Simulation summary

Task: estimate the HSE result for SrYCuS3 (Cmcm).
Answer: calculated smallest direct band-gap energy Eg,dir 2.52 eV, calculated band gap in the presence of spin-orbit coupling 2.29 eV, theoretical density 4.26 g/cc and energy relative to competing phases -49 meV atom⁻¹